DFT results

crystal & space group & method & bulk elastic modulus [GPa] \\
\hline
Mg$_{30}$NiCrO$_{32}$ & P4/mmm & r²SCAN+U & 166 \\